compound; space group; case; functional; conduction band minimum below the vacuum level [eV]
SnPt₂S₂Se₄; C2/m, No. 12; nanosheet, 2 ML; rVV10; 5.0
InGa₄NAs₄(010); Cm, No. 8; 7.8 Å thick film; GGA-PBEsol; 4.0